Computed values

According to r2SCAN+U shifted to the HSE06 gap, triclinic V5Sb(PO4)6 (space group P1) has a refractive index extrapolated to infinite wavelength of 1.96, an ε_inf of 3.82, a real part of the complex refractive index at 589 nm of 1.82, a birefringence in the long-wavelength limit of 0.264, a double refraction for 589 nm light of 0.319 and an absorption threshold for vertical transitions at α = 1 μm⁻¹ of 1.49 eV. According to r2SCAN+rVV10 shifted to the HSE06 gap, tetragonal Hg2SnSe4 (space group I-42m) has a refractive index extrapolated to infinite wavelength of 2.91, an ε_inf of 8.46, a real part of the complex refractive index at 589 nm of 3.21, a birefringence in the long-wavelength limit of 0.071, a double refraction for 589 nm light of 0.157 and an absorption threshold for vertical transitions at α = 1 μm⁻¹ of 1.11 eV. According to r2SCAN shifted to the HSE06 gap, rhombohedral ScCrS3 (space group R-3) has a refractive index extrapolated to infinite wavelength of 2.92, an ε_inf of 8.52, a real part of the complex refractive index at 589 nm of 3.80, a birefringence in the long-wavelength limit of 0.023, a double refraction for 589 nm light of 0.007 and an absorption threshold for vertical transitions at α = 1 μm⁻¹ of 2.04 eV. At the r2SCAN+U+rVV10 shifted to the HSE06 gap level, monoclinic Ti7Br16 (space group P21/c) shows a refractive index extrapolated to infinite wavelength of 2.21, an ε_inf of 4.87, a real part of the complex refractive index at 589 nm of 1.88, a birefringence in the long-wavelength limit of 0.242, a double refraction for 589 nm light of 0.359 and an absorption threshold for vertical transitions at α = 1 μm⁻¹ of 1.21 eV. According to r2SCAN shifted to the HSE06 gap, trigonal RaPtPoO6 (space group P312) has a refractive index extrapolated to infinite wavelength of 2.24, an ε_inf of 5.03, a real part of the complex refractive index at 589 nm of 2.48, a birefringence in the long-wavelength limit of 0.302, a double refraction for 589 nm light of 0.522 and an absorption threshold for vertical transitions at α = 1 μm⁻¹ of 2.67 eV. At the r2SCAN+rVV10 shifted to the HSE06 gap level, Rb2Hg3Sn2S8 (space group P21/c) shows a refractive index extrapolated to infinite wavelength of 2.24, an ε_inf of 5.00, a real part of the complex refractive index at 589 nm of 2.37, a birefringence in the long-wavelength limit of 0.111, a double refraction for 589 nm light of 0.112 and an absorption threshold for vertical transitions at α = 1 μm⁻¹ of 2.81 eV. At the r2SCAN shifted to the HSE06 gap level, YVS3 (space group Pnma) shows a refractive index extrapolated to infinite wavelength of 3.35, an ε_inf of 11.2, a real part of the complex refractive index at 589 nm of 2.36, a birefringence in the long-wavelength limit of 0.261, a double refraction for 589 nm light of 0.279 and an absorption threshold for vertical transitions at α = 1 μm⁻¹ of 1.11 eV. At the r2SCAN shifted to the HSE06 gap level, orthorhombic Na2PtO3 (space group Fddd) shows a refractive index extrapolated to infinite wavelength of 2.19, an ε_inf of 4.77, a real part of the complex refractive index at 589 nm of 2.28, a birefringence in the long-wavelength limit of 0.136, a double refraction for 589 nm light of 0.160 and an Abbe number (νd) of 16. According to r2SCAN+rVV10 shifted to the HSE06 gap, orthorhombic NaCa2Cl5 (space group Cmcm) has a refractive index extrapolated to infinite wavelength of 1.59, an ε_inf of 2.53, a real part of the complex refractive index at 589 nm of 1.61, a birefringence in the long-wavelength limit of 0.014, a double refraction for 589 nm light of 0.015 and an Abbe number (νd) of 45. At the r2SCAN+rVV10 shifted to the HSE06 gap level, monoclinic PbTcI6 (space group C2/m) shows a refractive index extrapolated to infinite wavelength of 2.53, an ε_inf of 6.41, a real part of the complex refractive index at 589 nm of 3.15, a birefringence in the long-wavelength limit of 0.269, a double refraction for 589 nm light of 0.285 and an absorption threshold for vertical transitions at α = 1 μm⁻¹ of 1.70 eV. At the r2SCAN shifted to the HSE06 gap level, LiCm5S8 (space group I-4) shows a refractive index extrapolated to infinite wavelength of 2.73, an ε_inf of 7.43, a real part of the complex refractive index at 589 nm of 2.93, a birefringence in the long-wavelength limit of 0.025, a double refraction for 589 nm light of 0.025 and an absorption threshold for vertical transitions at α = 1 μm⁻¹ of 2.80 eV. At the r2SCAN+U shifted to the HSE06 gap level, NaCo(SO4)2 (space group C2/m) shows a refractive index extrapolated to infinite wavelength of 1.86, an ε_inf of 3.45, a real part of the complex refractive index at 589 nm of 2.07, a birefringence in the long-wavelength limit of 0.078, a double refraction for 589 nm light of 0.212 and an absorption threshold for vertical transitions at α = 1 μm⁻¹ of 2.38 eV.